First-principles data

GaAl3AsSb3 (Amm2), at 4 GPa | PET-OMAD-S (machine-learned potential) | volume 26 Å³ per atom
Ga<sub>2</sub>Ni<sub>3</sub>Mn (P-3m1), +1.5% (0001) biaxial strain | SevenNet-0 (machine-learned potential) | volume 12 Å³ per atom
dipotassium diselenide (P6<sub>3</sub>/mmc) | HSE | volume 35 Å³ per atom
AuPd<sub>7</sub> (C2/m) | EAM (force field) | volume 15 Å³ per atom
GaIn<sub>5</sub>Se<sub>3</sub>S<sub>3</sub> (P3m1), +1.5% (0001) biaxial strain | PET-OMAD-S+D3(BJ) (machine-learned potential) | volume 26 Å³ per atom
hexagonal zinc metatitanate, uniaxially strained by +0.75% along [0001] | MS-B86bl | volume 11 Å³ per atom
NbYN<sub>2</sub> (R-3m) | r²SCAN | volume 12 Å³ per atom
Au<sub>5</sub>V (P4/mmm) | HSE (remark: not the ground state; doubtful) | volume 17 Å³ per atom
CuCs<sub>2</sub>Fr<sub>2</sub>Br<sub>3</sub> (Cmmm) | PET-MAD-S 1.6+D3(BJ) (machine-learned potential) | volume 47 Å³ per atom
GaV<sub>6</sub>Ti (Amm2) | r²SCAN+SOC | volume 14 Å³ per atom
Hg<sub>6</sub>CdS<sub>7</sub> (R3m) | HSE | volume 26 Å³ per atom
MoTa (Fd-3m) | LAK | volume 17 Å³ per atom